{"compound": "Na6Mn5Se8", "space_group": "C2", "method": "r2SCAN meta-GGA", "D_calc [g/cm3]": 3.62, "energy of cohesion [eV/atom]": 3.35}
{"compound": "rhombohedral Gd2Co7", "space_group": "No. 166", "method": "r2SCAN meta-GGA", "D_calc [g/cm3]": 9.24, "formation energy with respect to competing phases [meV atom⁻¹]": 2, "energy of cohesion [eV/atom]": 4.65, "DOS at E_F [per eV per atom]": 0.97}
{"compound": "rhombohedral Li3YCl6", "space_group": "No. 146", "method": "r2SCAN meta-GGA", "D_calc [g/cm3]": 2.47, "formation energy with respect to competing phases [meV atom⁻¹]": 8, "energy of cohesion [eV/atom]": 3.95}
{"compound": "Ca2CdCl6", "space_group": "C2/c", "method": "r2SCAN+rVV10", "D_calc [g/cm3]": 2.95, "formation energy with respect to competing phases [meV atom⁻¹]": 71, "energy of cohesion [eV/atom]": 3.79}